Simulation summary

PBE0-D3(BJ) run on gas-phase reaction GeH3(vinyl) → GeH2 + C2H4 (remark: not checked against measurements) finished: ΔH^‡(298 K), single step = 223.3 kJ mol⁻¹, single-step entropy of activation, ΔS‡, at 298 K and 1 bar = 5 J/(mol K)
r²SCAN+rVV10//rev-vdW-DF2 run on the reaction CH2CCH* → CH2* + CHC* on Si-terminated MnP-type RhSi(011) (axes b < a < c) (remark: not checked against measurements) finished: reaction energy with each species adsorbed separately = 0.66 eV
r²SCAN+rVV10//rev-vdW-DF2 run on gaseous AlBr3 in the saturated vapor over solid Al2Br6, molecular solid, P21/c, 2 f.u. per primitive cell (remark: the same calculation in rev-vdW-DF2 missed its lab check on differences between like compounds; melting and decomposition are ignored; a very soft mode may overstate the entropy and pressure) finished: vapour-phase mole fraction at the temperature where the vapour pressure reaches 1 Torr = 0.00012
optB88-vdW//rev-vdW-DF2 run on SiH3 on the mixed nickel/silicon-terminated NiSi (111) surface (remark: the same calculation in rev-vdW-DF2 missed its lab check) finished: formation energy referenced to gas-phase SiH4 and H2 = -0.89 eV
PBE0-D3(BJ) on r²SCAN+rVV10 geometries run on Si4O5N2 glass, one NO molecule, at the minimum-energy site of one simulation cell, centre 2.79 Å from the closest atom of the guest-free glass, closest contact N···O = 2.72 Å (remark: not checked against measurements; a learned potential made the glass; the search can miss sites where the gas takes an electron or reacts; a structure isn't fully relaxed) finished: insertion energy (from the gas phase, negative when bound) = -0.12 eV
scalar-relativistic r²SCAN run on isolated neutral Co–Ni diatomic system, lowest-energy state found, ratio of the interatomic potential to the unscreened nuclear repulsion (remark: not checked against measurements; r2SCAN's free Co atom has a configuration that isn't the lowest in CCSD(T)) finished: V(r)/[Z₁Z₂e²/(4πε₀r)] at a separation of 1.4 Å = 0.000918, V(r)/[Z₁Z₂e²/(4πε₀r)] at a separation of 1.5 Å = 0.000466, V(r)/[Z₁Z₂e²/(4πε₀r)] at a separation of 1.6 Å = 0.000154, V(r)/[Z₁Z₂e²/(4πε₀r)] at a separation of 1.8 Å = -0.000215, V(r)/[Z₁Z₂e²/(4πε₀r)] at a separation of 2 Å = -0.000358
harmonic transition-state theory on r²SCAN+rVV10//rev-vdW-DF2 run on surface reaction CH4(a) → CH3(a) + H(a) on Mo(110) at a pre-existing CH3 coverage of 7.1 nm⁻², 1.12 nm² of surface per periodic cell (remark: the same calculation in rev-vdW-DF2 missed its lab check on clean surfaces' barriers; the layer rearranges into a higher form than its reference, and a lower one may exist) finished: log₁₀ of the forward rate constant k_f (s⁻¹) at 200 °C = -1.0, log₁₀ of the forward rate constant k_f (s⁻¹) at 300 °C = 0.9, log₁₀ of the forward rate constant k_f (s⁻¹) at 400 °C = 2.2, lg(k_rev/s⁻¹) at 300 °C, site-normalised, unit coverages = 3.3, log₁₀ of the reaction probability per gas-surface collision at 300 °C, without blocking by the layer = -10.6
HSE06 (partly with r²SCAN force constants) + T-matrix and Boltzmann transport run on 4H-SiC, H at the C position, 4H, C k site, +1 charge state, off-center H, free-carrier scattering neglected, defect concentration 1×10²⁰ cm⁻³ (remark: the same calculation in r2SCAN missed its lab check on dopants that give free carriers; the defect's scattering is probably a little low; from a small supercell, whose images affect the defect strongly; rough, as an atom is too loosely held to be harmonic) finished: phonon thermal conductivity normal to the c-axis at 300 K = 129 W/(m·K), lattice contribution to the thermal conductivity in the c direction at 300 K = 109 W/(m·K)
r²SCAN+rVV10 run on Al(111) + 10.9 Cl/nm² (adsorbed on the bare surface), simulation cell with a 0.83 nm² cross-section parallel to the surface (remark: a rebuilt layer, which a real surface needn't reach; from a provisional projection) finished: ICOHP_avg,before of retained Al–Al back bonds for surface Al that ends up bonded to 1 added Cl = -1.93 eV, ICOHP_avg,after of retained Al–Al back bonds for surface Al coordinated by 1 added Cl = -2.01 eV
CCSD(T)//ωB97X-D3(BJ) run on gas-phase DEA reaction AsHCl2 + e⁻ → AsCl2 + H⁻ (remark: not checked against measurements) finished: 0 K thermochemical threshold energy = 2.06 eV
optB88-vdW//rev-vdW-DF2 run on reaction Al(acac)(CH3)2* → Al(CH3)2* + acac* on Al-terminated RuAl(100), acac: acetylacetonate (remark: this method puts whole depositions too far uphill) finished: reaction energy with each species adsorbed separately = 1.72 eV
ωB97X-D3(BJ) run on gaseous AlCl(NH2)2⁺, doublet, cation of: diamidochloroaluminium finished: Al–Cl interatomic distance = 2.034 angstrom, shortest center-to-ligand Al-N distance = 1.732 angstrom, longest center-to-ligand Al–N distance = 1.937 angstrom, Cl-Al-N bond angle (min.) = 111 degrees, largest angle subtended at Al by Cl and N = 141 degrees, θ(N–Al–N) = 108 degrees
HSE06 run on alpha-quartz SiO2 (space group P3221), B on Si's site next to Ge on Si's site, charge +1, spin 1, about C1 symmetry, nucleus: O with 2 Si at 1.59 to 1.63 Å, 2.6 Å from the atom with the most spin (remark: HSE06, which gave the structure, may spread the hole too far) finished: p-orbital spin population in the atom's PAW sphere = 0.045 electrons
rev-vdW-DF2 run on CH3C(CH2)NCHC on the Si-terminated (111) surface of CoSi2 finished: net charge of the adsorbed species by Bader analysis = -1.82 e, work function change upon adsorption at one adsorbate per 1.12 nm² = -1.15 eV, upper end of the adsorbate's harmonic vibrational spectrum = 3060 cm⁻¹
HSE06+rVV10 on r²SCAN+rVV10 geometries run on individual Nb atom on free-standing graphene with a pore-6 defect (six atoms of one ring removed), its 6 edge atoms each decorated with a single H (remark: the same calculation in r2SCAN+rVV10 missed its lab check; a lower state that displaces an atom of the sheet isn't counted) finished: adsorption energy at the most stable site, relative to the isolated atom (positive = bound) = 2.08 eV, most favorable site energy, adatom on the perfect sheet as reference = -0.88 eV
r²SCAN-D4//ωB97X-D3(BJ) run on gaseous WCl5(SMe), name: pentachloro(methanethiolato)tungsten (remark: not checked against measurements) finished: vertical IE = 9.27 eV, AIE (cation rearranges) = 8.88 eV, VEA = 3.34 eV, adiabatic electron affinity E_ea = 3.69 eV, vertical detachment energy (VDE) of the anion = 3.72 eV
PBEsol ΔSCF on r²SCAN+rVV10 geometries run on bare, unpassivated (-111) surface of the monoclinic polymorph of HfO2, C atom (bonded to 2 H, C and Al, and to Hf of the surface) of intact adsorbed AlEt3, areal coverage of 0.76 per square nanometer (remark: not checked against measurements) finished: binding-energy shift ΔE_B of the C 1s level relative to C with 2 H, C and Al as neighbors in gaseous Et3Al = -0.61 eV
r²SCAN with HSE06 band edges run on wurtzite InN (space group P63mc), interstitial Fe, with chemical potentials relative to the elements of -0.05 eV for Fe (remark: an unsure finite-size correction; a lower state may be missing; not checked against measurements) finished: formation energy at the VBM for charge state +3 = -0.18 eV, formation energy at the VBM for charge state +2 = -0.08 eV, formation energy ΔE_f with the Fermi level at the center of the bandgap = 0.60 eV
scalar-relativistic LDA run on isolated neutral As–Os diatomic system, zero of energy at infinitely separated atoms, lowest electronic state obtained (remark: not checked against measurements; lacks spin-orbit coupling, which matters here) finished: interatomic potential at 1.6 Å = 4.953 eV, interatomic potential at 1.8 Å = -2.790 eV, interatomic potential at 2 Å = -5.153 eV
r²SCAN+rVV10 on rescaled rev-vdW-DF2 geometries run on inward diffusion of N at the Rh(110) surface, 1.6 N atoms/nm², from its most stable site up to 2.15 Å deep to that 2.15 to 4.3 Å deep (remark: run without spin, though it may be magnetic) finished: ZPE-uncorrected overall barrier = 2.34 eV
RPBE//rev-vdW-DF2 run on SiCl2F* dissociation to SiCl2* + F* on Ni-terminated δ-Ni2Si(100) (cell axes ordered b < a < c) (remark: not checked against measurements) finished: reaction energy with each species adsorbed separately = 0.65 eV
r²SCAN + Landauer transport run on θ-CuAl2 (101)[010] STGB containing Zn substituted for Al, 4.34 at/nm² of solute (remark: this method missed its lab check on pure metals' clean boundaries; a lower structure of the clean boundary exists; may not be converged) finished: segregation-induced change in GB specific resistance = -0.070 fΩ m², specific resistance = 0.599 fΩ m², R̄ = 36.9 %, Landauer conductance per unit area = 0.6162 ×10¹⁵ S/m²
CCSD(T)//ωB97X-D3(BJ) run on gas-phase dissociative ionization e⁻ + GaMe(nBu) → GaMe + nBu⁺ (rearranged) + 2 e⁻ (remark: not checked against measurements) finished: 0 K thermochemical threshold energy = 8.36 eV
HSE06 on r²SCAN geometries run on amorphous oxide of In and Zn in the atomic ratio 1:1, Zn atom (bonded to 4 O; 3.88 Å from the defect) at interstitial H (charge -1; as H on metal; nearest metals Zn at 1.7 Å, In at 1.8 Å, Zn at 2.5 Å, In at 2.8 Å and Zn at 3.3 Å) (remark: such values missed their lab check; a learned potential made the glass; usually not the lowest form at this charge) finished: ⁶⁷Zn quadrupole coupling constant (C_Q) = -26.1 MHz
HSE06 run on model structure 3 for the SiO2-on-Si(001) system, Si atom (bonded to 1 O at 1.66 Å and 3 Si at 2.29 to 2.61 Å; 1.4 Å from the defect's centre; 0.9 Å into the Si from the interface) at an O vacancy (charge 0; 0.4 Å into the Si from the interface) in a stack (remark: one small model of the interface) finished: Si IAO charge (ground state) = 0.56 e
rev-vdW-DF2 run on SiH2N(C(CH3)(NCH3))(CH3) adsorbed on Si-terminated IrSi(011) (axes b < a < c) finished: net charge of the adsorbed species by Bader analysis = 0.38 e, work function change upon adsorption at one adsorbate per 1.57 nm² = -1.24 eV, upper end of the adsorbate's harmonic vibrational spectrum = 3088 cm⁻¹
r²SCAN+rVV10 run on hydroxylated wurtzite ZnO(0001) surface with a bridging OH density of 5.6 nm⁻², reaction OH* + EtSH → SEt* + H2O (surface group's replacement), cell cross-section 1.08 nm² parallel to the surface (remark: the polar slab has an unscreened field; the product isn't quite the equation's) finished: bond distance of the new Zn-S bond in the product state = 2.44 angstrom, bond distance of the new H-O bond in the product state = 0.96 angstrom
ωB97M-V/SMD//B3LYP-D4 run on second transition state of Si-O bond breaking during aqueous etching of SiO2 with H2SO4 (modeled by the Si(OSiH3)(OH)2-OSiH3 cluster), 3 further explicit waters, etchant at 1 mol/L, its parts already together, associative path; at this point: Si-O breaks finished: Wiberg index of the scissile Si–O bond to the leaving group = 0.17, intrinsic atomic orbital (IAO) charge on the Si center = 1.91 e, leaving-oxygen IAO charge = -0.86 e
RPBE//rev-vdW-DF2 run on C2H2(ads) → 2 CH(ads) on Ir(111) with 16.5 preadsorbed Si atoms per nm², 1.03 nm² of surface per periodic cell (remark: the surface itself rearranges; the layer rearranges into a lower form than its reference; the layer has a lower arrangement that the search missed; the layer is metastable) finished: reverse activation energy relative to the separately adsorbed products = 2.92 eV
r²SCAN+rVV10 run on free-standing ZrO2 slab (parent phase: polar orthorhombic Pca21, orientation: (111), cation layers: 8), polar axis [001], H2O-covered surfaces (4 H2O/46 Å² each) (remark: the same calculation in HSE06 missed its lab check; some molecules are loosely bound and turn easily; sensitive to the arrangement of H; the k-mesh can miss a band edge) finished: ionisation energy from the bulk band edge (polarisation's positive face) = 4.62 eV, ionization energy from the bulk VBM at the negative polar surface = 8.84 eV
PBEsol (partly with r²SCAN force constants) + T-matrix and Boltzmann transport run on ZnInGaO4 (space group R3m), Si on Zn's site, ordered model, charge +2, no free-carrier scattering, 1e20 defects/cm³ (remark: the same calculation in r2SCAN missed its lab check on dopants that give free carriers; the real, disordered material conducts heat much less well) finished: avg. phonon-defect scattering rate (ΔM only, f = 0.5 THz) = 0.0018 ns⁻¹, avg. phonon-defect scattering rate (ΔM only, f = 1 THz) = 0.029 ns⁻¹, avg. phonon-defect scattering rate (ΔM only, f = 1.5 THz) = 0.15 ns⁻¹, avg. phonon-defect scattering rate (ΔM only, f = 2 THz) = 0.59 ns⁻¹, avg. phonon-defect scattering rate (ΔM only, f = 3 THz) = 7.7 ns⁻¹, avg. phonon-defect scattering rate (ΔM only, f = 4 THz) = 18 ns⁻¹
PBEsol ΔSCF on r²SCAN+rVV10 geometries run on clean AlN(10-10), C atom (in C4H13N2Si; bonded to 3 H and N; one of 4 alike) of reacted SiH(NMe2)3 (split into C4H13N2Si (on Al and N) and C2H6N (on Al)), areal coverage of 1.08 per square nanometer (remark: not checked against measurements; other products may be lower) finished: C 1s BE shift relative to C coordinated to 3 H and one N in tris(dimethylamino)silane (TDMAS) vapor = -0.25 eV